Simulation summary

At the HSE06 on r²SCAN geometries level, As on N's site at the intrinsic stacking fault on (111) in BN (F-43m) (charge 0) (remark: not checked against measurements) shows a segregation energy (on the site nearest the fault plane, negative if bound) of -0.225 eV.
According to rev-vdW-DF2//r²SCAN+rVV10, the reaction Ru(tmm)(CO)3 → Ru(tmm)(CO)2* + CO* (Ru(tmm)(CO)3 = tricarbonyl(trimethylenemethane)ruthenium) at a full inhibitor layer of trichloro(propyl)silane (bound by Si(nPr)Cl3 → SiC3H7Cl2* + Cl*; 2.0 per nm²), less one molecule per cell, on clean Cu(111) surface (in-plane cell area 1.48 nm²) (remark: not checked against measurements; the inhibitors move aside, over an unknown barrier) has a reaction energy (from the separated reactants to the adsorbed products) of -0.91 eV.
According to B2GP-PLYP-D3(BJ)//ωB97X-D3(BJ), e + SnH₂(THF) → SnH(THF)⁻ + H (gas-phase dissociative attachment, anion as a weakly bound complex of fragments) (thf: tetrahydrofuran) (remark: not checked against measurements) has a thermochemical threshold energy at 0 K of 1.89 eV.
At the r²SCAN level, Al-terminated θ-CuAl2(110) with 4.3 O atoms per nm², deposited at random and annealed (mean of 2 samples, cut with its top layer 1.35 Å above the next (Al) layer, termination variant 1, 163 Å² surface cell) (remark: not checked against measurements) shows a fraction of reflected electrons that keep their in-plane wavevector of 0.40 and a fraction of electrons reflected into another band of 0.40.
According to optB88-vdW//rev-vdW-DF2, the elementary step CCO* + * → CO* + C* on Ru(0001) (remark: not checked against measurements) has a reaction energy (each species adsorbed separately) of -0.62 eV.
According to vdW-DF2, SiHCl3 adsorbed on bare Ni(111) (coverage 1.20 per nm², reacted: split into SiCl2 (on Ni), H (on Ni) and Cl (on Ni), 1 Si-H and 1 Si-Cl bonds opened) (remark: the same calculation in r2SCAN+rVV10 missed its lab check; other products may be lower) has a reactive adsorption energy from the gas (negative if exothermic) of -1.35 eV.
According to PBEsol, the zirconium vacancy at the aluminum/zirconium-terminated (10-11) face of Zr₄Al₃ in the P6/mmm structure (lowest-energy surface reconstruction found within the (1×1) cell) (remark: the same calculation in r2SCAN missed its lab check on pure metals' adatoms; a lower path may exist) has a migration barrier (across [010]) of 2.06 eV and an activation energy of diffusion, formation plus migration (across [010], stoichiometric crystal at 300 °C) of 2.89 eV.
At the optB88-vdW//rev-vdW-DF2 level, dissociation of adsorbed Al(CH₃)₂BrCl into Al(CH₃)₂Cl* and Br* on Al-terminated Al₃Ta(110) (remark: this method puts whole depositions too far uphill) shows a reaction energy (each species adsorbed separately) of -0.16 eV.
According to r²SCAN + Landauer transport, the Σ13 (431)[-111] symmetric tilt grain boundary in CsCl-type RhAl (remark: this method missed its lab check on pure metals' clean boundaries) has a specific resistance of 5.42 fΩ m², a mean electron reflection probability of 69.5 % and a Landauer conductance per area of 0.1284 ×10¹⁵ S/m².
According to rev-vdW-DF2//r²SCAN+rVV10, the reaction [C4H9S]* + TiCl4 → Cl* + [C4H9S]TiCl3* at a full inhibitor layer of butanethiol (bound by BuSH → C4H9S* + ½ H2; 5.6 per nm²) on bare TiN(100) surface (in-plane cell area 1.78 nm²) (remark: not checked against measurements; in the adsorbed product the ligand only bridges to the surface; other bonds change too; the reference layer relaxed to a lower form) has a reaction energy (from the separated reactants to the adsorbed products) of 1.70 eV.
At the r²SCAN + a Boltzmann size-effect model level, D011 Al₃Ni ((010)-oriented single crystal, current in the (010) plane at 90° to [001], completely diffuse boundary scattering at the surfaces) (remark: not checked against measurements; its bulk resistivity comes from a calculation that missed its lab check) shows a thin-film resistivity at 295 K (5 nm thick) of 33.6 μΩ cm, a thin-film resistivity at 295 K (10 nm thick) of 24.2 μΩ cm and a thin-film resistivity at 295 K (20 nm thick) of 19.1 μΩ cm.
At the harmonic transition-state theory on optB88-vdW//rev-vdW-DF2 level, CHNH₂* → NH₂* + CH* on Si-terminated tetragonal MoSi₂(112) (remark: the same calculation in rev-vdW-DF2 missed its lab check on barriers; the surface itself rearranges) shows a log10 of the forward rate constant in s⁻¹ (200 °C) of 7.1, a log10 of the forward rate constant in s⁻¹ (300 °C) of 8.1, a log10 of the forward rate constant in s⁻¹ (400 °C) of 8.8 and a log10 of the backward rate constant in s⁻¹ (300 °C, per site at unit coverages) of -5.8.
At the scalar-relativistic r²SCAN level, the V + Cd system (two neutral atoms in free space) (collision: head-on, energy: CM frame, electronic state: lowest found) (remark: not checked against measurements) shows a distance of closest approach (at 300 eV) of 0.827 Å, a distance of closest approach (at 1000 eV) of 0.604 Å and a distance of closest approach (at 3000 eV) of 0.4198 Å.
At the transition-state theory on ωB97M-V//r²SCAN+rVV10 level, the reaction [C7H18NO2Si]* + Ru(tmm)(CO)3 → [C7H18NO2Si]Ru(tmm)(CO)2* + CO (Ru(tmm)(CO)3 = tricarbonyl(trimethylenemethane)ruthenium) at a full inhibitor layer of (3-aminopropyl)triethoxysilane (bound by APTES + H* → SiC7H18NO2* + C2H6O; 1.4 per nm²) on a-SiO₂ with a surface OH coverage of 4.1 per nm² (10 Pa gas pressure, 1.45 nm² cell) (remark: not checked against measurements; an unconfirmed saddle; one patch of a glass that a learned potential made; other bonds change too; the slab has a lower form; with estimated vibrations) shows a log10 of the net rate per site in s⁻¹, ignoring competing reactions (150 °C) of -14.5, a log10 of the net rate per site in s⁻¹, ignoring competing reactions (250 °C) of -12.1 and a log10 of the net rate per site in s⁻¹, ignoring competing reactions (350 °C) of -10.4.
At the transition-state theory on r²SCAN+rVV10 level, the reaction Mo(NMe2)4 → Mo(NMe2)3* + NMe2* (Mo(NMe2)4 = tetrakis(dimethylamido)molybdenum) at a full inhibitor layer of acetylacetone (enol) (bound by Hacac → C5H7O2* + ½ H2; 3.3 per nm²) on clean Mo(110) surface (10 Pa gas pressure, 1.54 nm² cell) (remark: not checked against measurements; from a constrained structure, not a true saddle; the inhibitors move aside, over an unknown barrier; with estimated vibrations) shows a log10 of the prefactor of the reaction from the adsorbed state in s⁻¹ (250 °C) of 9.4 and a log10 of the rate constant of the reaction from the adsorbed state in s⁻¹ (250 °C) of -38.2.
According to LAK, Ti₂InC MAX phase (remark: not checked against measurements) has a ballistic conductance per area (across the (0001) plane) of 0.138 ×10¹⁵ S/m², a ballistic conductance per area (across the (10-10) plane) of 0.471 ×10¹⁵ S/m², a ballistic conductance per area (across the (11-20) plane) of 0.442 ×10¹⁵ S/m², a ballistic conductance per area (across the (10-11) plane) of 0.466 ×10¹⁵ S/m² and a ballistic conductance per area (mean over all planes) of 0.383 ×10¹⁵ S/m².
At the r²SCAN+rVV10//rev-vdW-DF2 level, Co(iPr-dad)2 adsorbed on Al/Co-terminated CoAl(110) (iPr-dad: 1,4-diisopropyl-1,4-diazabutadiene) (remark: the same calculation in rev-vdW-DF2 missed its lab check on binding energies; the energy of spin polarization is rev-vdW-DF2's; the slab's lower magnetic state isn't used) shows a harmonic free energy of adsorption at 10 Pa (200 °C) of -0.25 eV, a harmonic free energy of adsorption at 10 Pa (300 °C) of 0.14 eV and a harmonic free energy of adsorption at 10 Pa (400 °C) of 0.53 eV.
According to ωB97M-V//ωB97X-D3(BJ), gaseous WH4⁻ (anion of: tungsten tetrahydride) has a ground-state spin multiplicity of 4.
According to r²SCAN with semicore states, an In atom (bonded to 6 O at 2.05 to 2.34 Å) in amorphous In2O3 (defect-free, quenched sample 3) (remark: such values missed their lab check, which had only other elements; a learned potential made the glass) has a quadrupole coupling C_Q of ¹¹⁵In of 233 MHz.
According to RPBE, 5-atom aluminum cluster on the (111) surface of iridium (best structure from the search, no reaction with the substrate) (remark: the same calculation in r2SCAN+rVV10 missed its lab check; a larger cell may hold a lower, longer shape) has a binding energy per atom against isolated adatoms (positive if bound) of 0.18 eV, an energy to detach one atom as an isolated adatom of 0.26 eV, an energy per atom relative to the bulk metal of -0.96 eV, a binding energy per atom against free atoms (positive if bound) of 4.12 eV and an energy to split into adsorbed clusters of 3 and 2 atoms of 0.30 eV.
According to transition-state theory on ωB97M-V//PBE0-D3(BJ), the gas-phase reaction TiEt(OMe)3 → TiH(OMe)3 + C2H4 (remark: not checked against measurements) has a log10 of the high-pressure rate constant in s⁻¹ (200 °C) of -5.0, a log10 of the high-pressure rate constant in s⁻¹ (300 °C) of -1.9 and a log10 of the high-pressure rate constant in s⁻¹ (400 °C) of 0.3.
According to HSE06 on r²SCAN geometries, a Ga atom (bonded to 4 O; to 5 O without the defect; 3.65 Å from the defect) at interstitial H (charge -1; as a hydroxyl; nearest metals Ga at 2.4 Å, In at 2.5 Å, Ga at 2.8 Å, Ga at 2.9 Å and In at 3.0 Å) in amorphous In-Ga-Zn oxide (In:Ga:Zn = 1:2:1) (remark: such values missed their lab check; a learned potential made the glass; it may ionize in a larger cell; metals trap two of the electrons, and in HSE06 such forms are almost never as stable as charge +1; includes a lasting rearrangement of the glass) has a quadrupole coupling C_Q of ⁷¹Ga of -20.7 MHz.
At the PBEsol (partly with r²SCAN force constants) + T-matrix and Boltzmann transport level, Sc on C's site in 3C-SiC (F-43m) (charge +1, Sc relaxed off the site, like an interstitial beside a vacancy, no free-carrier scattering, 1e20 defects/cm³, 300 K, relaxation-time approximation) (remark: the same calculation in r2SCAN missed its lab check on dopants that give free carriers; the defect's scattering is probably a little low; may not be converged in the phonon mesh; from a small supercell, whose images affect the defect strongly) shows a phonon frequency (below which 50% of the heat is carried) of 1.8 THz and a phonon mean free path (below which 50% of the heat is carried) of 2600 nm.
At the transition-state theory on rev-vdW-DF2//r²SCAN+rVV10 (no better than guessing on published processes) level, the initial uptake of tetrakis(dimethylamido)hafnium with no inhibitor on bare W(110) versus AlN(0001), with NH2 on three in four of the top Al atoms and NH3 on the rest (precursor at 10 Pa) (remark: this method missed its lab check on sticking probabilities; first steps on ideal surfaces, not a film's selectivity; this approach missed its lab check on selectivity; uptake on W(110) may be too high) shows a log10 of the uptake rate on W(110) over that on AlN (150 °C) of 11.4, a log10 of the uptake rate on W(110) over that on AlN (250 °C) of 10.8 and a log10 of the uptake rate on W(110) over that on AlN (350 °C) of 10.4.
According to r²SCAN+rVV10, bilayer SnSe₂ in antiparallel alignment as it slides from the AbC AcB to the AbC BaC configuration (biaxial strain of -2%, stacking sequence read from the bottom up, capital letters denote anions) (remark: not checked against measurements) has a peak interlayer shear stress of 329 MPa, a 2D elastic constant C11 of one layer of 83.1 N/m and a 2D elastic constant C12 of one layer of 22.4 N/m.
According to r²SCAN, a Zn atom (bonded to 4 O; 2.50 Å from the defect) at interstitial H (charge +1; as a hydroxyl; nearest metals Zn at 2.4 Å, Zn at 2.5 Å, Zn at 2.6 Å, In at 2.7 Å and Zn at 2.8 Å) in amorphous In-Zn-O with In:Zn = 1:3 (remark: such values missed their lab check; a learned potential made the glass; includes a lasting rearrangement of the glass) has a quadrupole coupling C_Q of ⁶⁷Zn of 24.6 MHz and a field-gradient asymmetry η of 0.62.
At the r²SCAN+rVV10 on rescaled rev-vdW-DF2 geometries level, I in place of one Ti atom in the top plane of the Si/Ti-terminated C54-TiSi2(131) surface (lattice parameters a < b < c, I moves off the lattice site on relaxation) (remark: the same calculation in rev-vdW-DF2 missed its lab check on pure metals; metastable, as the impurity lies lower away from the site) shows a substitution energy (I taken from gaseous HI minus ½ H2, Ti returned to solid Ti) of 0.30 eV.
At the r²SCAN level, an additional molybdenum atom in an amorphous SiOCN matrix containing 11% hydrogen (total cell charge +3, mean over cells of the lowest-energy site) (remark: this method missed its lab check; the glass is a bond-switching model) shows a distance from Mo to its nearest atom of 2.03 Å.
According to harmonic transition-state theory on r²SCAN+rVV10//rev-vdW-DF2, the reaction Mo(NH3)F5* → MoF5* + NH3* on Mo/N-terminated β-Mo2N(001) (remark: the same calculation in rev-vdW-DF2 missed its lab check on barriers; may include the slab's own magnetism; the program warned about an electronic state; a lower minimum than the products' lies just after the saddle) has a log10 of the backward rate constant in s⁻¹ (300 °C, per site at unit coverages) of -4.1.
At the LDA level, polar orthorhombic (Pca21) Hf0.5Zr0.5O2 with La on 12.5% of the cation sites and Nb on 12.5% of the cation sites (stress-free, one quasi-random Hf12Zr12La4Nb4O64 cell, single domain, axis 1 the long one and 3 along the polarization as counted from fluorite) (remark: not checked against measurements; linear only in small strains) shows an elastic constant C11 of 316 GPa, an elastic constant C22 of 364 GPa, an elastic constant C33 of 298 GPa, an elastic constant C23 of 123 GPa, an elastic constant C13 of 93 GPa and an elastic constant C12 of 139 GPa.
According to r²SCAN, a substitutional manganese impurity at the hafnium site in ordered Hf₀.₅Zr₀.₅O₂ (Pc, No. 7) (net magnetization 3 μB (q = 0), 4 μB (q = -1)) has a mass-weighted displacement ΔQ between the charge states (0/-1) of 2.80 amu^½ Å and a largest displacement of an atom between the charge states (0/-1) of 0.34 Å.
According to transition-state theory with Eckart tunneling on PBE0-D3(BJ)//ωB97X-D3(BJ), the gas-phase addition MoO2(acac)2 + H2O → MoO(acac)2(OH)2 (acac: acetylacetonate) (remark: not checked against measurements; may be far slower at low pressure) has a log10 of the rate constant in cm³ molecule⁻¹ s⁻¹ (100 °C, high-pressure limit) of -29.4, a log10 of the rate constant in cm³ molecule⁻¹ s⁻¹ (200 °C, high-pressure limit) of -26.3, a log10 of the rate constant in cm³ molecule⁻¹ s⁻¹ (300 °C, high-pressure limit) of -24.1 and a log10 of the rate constant in cm³ molecule⁻¹ s⁻¹ (400 °C, high-pressure limit) of -22.6.